First-principles data

## Li4Sr4Bi3Sb (space group I4mm), +0.75% uniaxial strain along [100]
MVS results
theoretical band gap: 1.37 eV

## Mn2Co4SiGe (space group #123)
MACE-MPA-0 (machine-learned potential) results
energy of formation: -0.35 eV/atom

## BaSrScFeO6 (space group #216)
MACE-MPA-0 (machine-learned potential) results
lowest optical phonon at the zone centre (negative if imaginary): 38.09 cm⁻¹

## SnH2F2 (space group #15), under an applied pressure of 4 GPa
rev-vdW-DF2 results
volume: 10.3 Å³/atom

## Ca3Ag2AsP3 (space group #8)
DFT-PBEsol results
volume: 20.9 Å³/atom

## Ti2NbVO8 (space group #47)
DFT-HSE06 results
net moment: 0.16 μB/atom

## MnCo2Pt9 (space group #123)
PET-OMat-S (machine-learned potential) results
lowest optical phonon at the zone centre (negative if imaginary): 57.47 cm⁻¹

## MgAg2HfSe4 (space group #82)
DFT-PBEsol results
lowest optical phonon at the zone centre (negative if imaginary): 19.77 cm⁻¹

## Ca3ScAu4 (space group #123), -1.5% biaxial strain parallel to (001)
DFT-r2SCAN results
lattice constant a: 3.473 Å
lattice constant c: 14.65 Å
density: 8.957 g/cm³
mean distance to the nearest neighbour: 3.019 Å
shortest distance from Au to its first shell of neighbours: 2.892 Å
longest distance from Au to its first shell of neighbours: 3.183 Å

## AuSb2 (space group #225)
DFT-PBEsol results
theoretical band gap: 0.00 eV
experiment: AuSb2 (Pa-3): band gap 0 eV (a metal, no gap)

## Ta2WAl (space group P4/mmm)
DFT-PBEsol results
density of states within about 0.2 eV of the Fermi level: 0.542 states/eV per atom
mean Fermi velocity: 3.816 10⁵ m/s
shear modulus (Hill average): 91.45 GPa
Young's modulus (Hill average): 239.3 GPa
elastic constant C11: 291.2 GPa
elastic constant C12: 180.8 GPa

## CaPb2S3 (space group I4/mmm)
PET-OMAD-S (machine-learned potential) results
remark: without LO-TO splitting
top optical phonon: 221 cm-1

## CrFe5Ga2 (space group #139)
DFT-PBEsol results
density of states within about 0.2 eV of the Fermi level: 0.940 states/eV per atom
spin polarisation near the Fermi level: 22.57 %
shear modulus (Hill average): 94.24 GPa
Young's modulus (Hill average): 247.8 GPa
elastic constant C11: 387.8 GPa
elastic constant C12: 92.23 GPa

## HgCdSeTe (space group P3m1)
DFT-r2SCAN results
theoretical band gap: 0.00 eV

## Co4Mn3Fe (space group Im-3m)
DFT-PBEsol results
energy of formation: 0.01 eV/atom

## CsRbMg2SbP (space group #164)
DFT-PBEsol results
density: 3.371 g/cm³
mean distance to the nearest neighbour: 3.053 Å
lattice constant a: 4.621 Å
lattice constant c: 22.36 Å
mean distance from the Mg site to its 3 nearest neighbours: 2.668 Å

## RuAuCu4 (space group #47)
DFT (LDA) results
remark: doubtful: it includes the strain energy of another functional's geometry
energy of formation: 0.16 eV/atom

## Mg3Cd3SSe5 (space group #156)
DFT-r2SCAN results
volume: 26.9 Å³/atom

## Ga2AlAsN2 (space group #20)
DFT-PBEsol results
energy of formation: -0.42 eV/atom

## In3GaAl2As6 (space group #8)
vdW-DF-cx results
onset of strong absorption (10 per μm): 1.706 eV
reflectance at 589 nm: 42.56 %
refractive index at 589 nm: 4.282
extinction coefficient at 589 nm: 1.385
refractive index at 193 nm: 0.998
extinction coefficient at 193 nm: 2.402

## Pb8S3Se4Te (space group #123)
PET-OMat-S (machine-learned potential) results
remark: without LO-TO splitting
top optical phonon: 199 cm-1

## Ca3SiN3 (space group #148), same cell size and shape as Sr3SiN3
PBEsol+D3(BJ) results
mean electron mass: 0.68 m_e

## C4H4N6S5 (space group #14)
rVV10 results
theoretical band gap: 0.93 eV

## Hf4NiPd7Sn4 (space group P-43m)
r²SCAN+rVV10 results
density of states within about 0.4 eV of the Fermi level: 0.385 states/eV per atom